Calculations on neutral iron on the vanadium site in rhombohedral V₃FeGaSe₈ (R3m) (26-atom supercell) with HSE06 (remark: doubtful: the cells may differ in a second way, such as a distortion that only some of them made, so their differences needn't come from the stated change) yield a total magnetic moment per cell of 17 μ_B and a largest local magnetic moment (spin contribution) of 3.324 μ_B.
With HSE06, we obtain for As substituting for N (site 3 of 3) in Ti4VC2N3 (R3m) (1 in 12) (remark: doubtful: it includes the strain energy of another functional's geometry) a ΔE_sub of 3.86 eV.
Calculations on the neutral iridium vacancy in tetragonal MgIrCu₂ (P4/mmm) (32-atom supercell) with GGA-PBEsol yield an electronic density of states near the Fermi level (within about 0.4 eV) of 0.473 states/eV per atom.
With HSE06, we obtain for the tetragonal Ti₂VGe₂(101) surface (P4/mbm) (d_slab = 6.2 Å) (remark: doubtful: it includes the strain energy of another functional's geometry) an E_surf of 2.26 J/m2.
With LDA, we obtain for substitutional silver on the platinum site (next to 12 Pt) in cubic MgPt₇ (Fm3̄m) (1 out of 28) (remark: doubtful: it includes the strain energy of another functional's geometry) a ΔE_sub of 0.59 eV.
Calculations on the trigonal Ce₂N₂Se(101̄1) surface (P3̄m1) (d_slab = 9.1 Å) with HSE06 yield an average nearest-neighbor distance ⟨dNN⟩ of 2.310 angstrom, a height difference between the highest and lowest nuclei in the film of 7.818 angstrom and a minimum atomic pair distance r_min of 2.026 angstrom.
Calculations on Co substituting for Ge in Cu2ZnGeTe4 (I-42m) (1 in 4) with SOGGA (remark: doubtful: the moment doesn't fit the electron count, so bands are partly filled on this k-mesh) yield a total magnetic moment per cell of 2.11 μ_B and a largest local magnetic moment (spin contribution) of 1.443 μ_B.
With HSE03, we obtain for the (100) surface of SrRuIrGa2 (I-4m2) (10.6 Å film) an electronic density of states near the Fermi level (within about 0.2 eV) of 0.478 states/eV per atom.
With GAM, we obtain for the monoclinic Ca₂Ni₂Ga₃(001) surface (C2/m) (d_slab = 12.3 Å) an E_vac − EF of 3.73 eV.
Calculations on trigonal MgSc₂SnO₆ (P3̄m1) with MACE-MPA-0 (machine-learned potential) (remark: doubtful: it relaxed to a cell whose proportions differ from the given one's by over 8%) yield an elastic modulus C44 of 27.03 GPa, a Poisson's ratio (Voigt–Reuss–Hill average) of 0.271, an aggregate compressional wave velocity VP of 4.718 km s⁻¹, a transverse wave speed cT in a polycrystalline solid of 2.643 km s⁻¹ and a Debye temperature (elastic) of 368.3 K.
With r²SCAN, we obtain for the neutral aluminum vacancy in tetragonal FeCoAl₂ (P4/mmm) (+2.25% biaxial (001) strain, 32-atom supercell, elemental reference states) (remark: doubtful: it includes the strain energy of another functional's geometry) a defect formation energy of 2.67 eV.
With r²SCAN, we obtain for Mg substituting for Cd (site 1 of 4) in Cd2Zn2S3Se (R3m) (1 in 12) a unit-cell parameter a of 3.998 angstrom, a unit-cell parameter c of 79.85 angstrom, a doped-site bond distance d_avg, averaged over the 4 nearest neighbours of 2.431 angstrom and a change in average atomic volume of -0.497 %.